## Hf$_{0.8}$Y$_{0.2}$O$_{1.63}$N$_{0.18}$ deposited on GaN
dielectric-dependent PBE0 results
remark: a learned potential made the glass
computed insulator band gap: 5.12 eV

## Zr$_{0.8}$La$_{0.2}$O$_{1.9}$ deposited on GaN
dielectric-dependent PBE0 results
remark: a learned potential made the glass
computed insulator band gap: 5.71 eV

## Ta$_{0.8}$Ba$_{0.2}$O$_{2.2}$ deposited on GaN
dielectric-dependent PBE0 results
remark: a learned potential made the glass
computed insulator band gap: 5.70 eV

## amorphous Ga0.6Zr0.4O1.03N0.44 on GaN
dielectric-dependent PBE0 results
remark: a learned potential made the glass
computed insulator band gap: 4.02 eV

## Hf$_{0.8}$Al$_{0.2}$O$_{1.9}$ deposited on GaN
dielectric-dependent PBE0 results
remark: a learned potential made the glass
computed insulator band gap: 6.39 eV

## amorphous Ca0.9Al0.1O1.05 on GaN
dielectric-dependent PBE0 results
remark: a learned potential made the glass
computed insulator band gap: 5.30 eV

## amorphous Y0.9Mg0.1O1.45 on 4H-SiC
dielectric-dependent PBE0 results
remark: a learned potential made the glass
computed insulator band gap: 5.53 eV

## Hf$_{0.7}$Y$_{0.3}$O$_{1.85}$ deposited on GaN
dielectric-dependent PBE0 results
remark: a learned potential made the glass
computed insulator band gap: 6.19 eV

## Mg$_{0.7}$Zr$_{0.3}$O$_{1.3}$ deposited on GaN
dielectric-dependent PBE0 results
remark: a learned potential made the glass
computed insulator band gap: 5.96 eV

## La$_{0.9}$Hf$_{0.1}$O$_{1.55}$ deposited on 4H-SiC
dielectric-dependent PBE0 results
remark: a learned potential made the glass
computed insulator band gap: 5.16 eV

## Mg$_{0.8}$Tb$_{0.2}$O$_{1.1}$ deposited on 4H-SiC
dielectric-dependent PBE0 results
remark: a learned potential made the glass; 4f levels left out
computed insulator band gap: 5.55 eV

## Nb$_2$Sr$_2$O$_7$ deposited on 4H-SiC
dielectric-dependent PBE0 results
remark: a learned potential made the glass
computed insulator band gap: 5.91 eV

## Y$_{0.9}$Si$_{0.1}$O$_{1.55}$ deposited on GaN
dielectric-dependent PBE0 results
remark: a learned potential made the glass
computed insulator band gap: 6.02 eV

## Sr$_{0.8}$Hf$_{0.2}$O$_{1.2}$ deposited on 4H-SiC
dielectric-dependent PBE0 results
remark: a learned potential made the glass
computed insulator band gap: 4.82 eV

## B$_{0.8}$Ba$_{0.2}$O$_{1.4}$ deposited on 4H-SiC
dielectric-dependent PBE0 results
remark: a learned potential made the glass
computed insulator band gap: 8.39 eV

## Y$_{0.7}$Mg$_{0.3}$O$_{1.35}$ deposited on 4H-SiC
dielectric-dependent PBE0 results
remark: a learned potential made the glass
computed insulator band gap: 5.64 eV